Calculated properties

Compound, Case, Theory, Remark, NQCC C_Q for Ga-71 [MHz]
a-Ga-Zn-O (cation ratio Ga:Zn = 1:2), "Ga atom (bonded to 4 O at 1.80 to 1.88 Å) (the lower in coupling of 2 such), quenched structure 3, no defects", r2SCAN with semicore states, such values missed their lab check; a learned potential made the glass, -13.9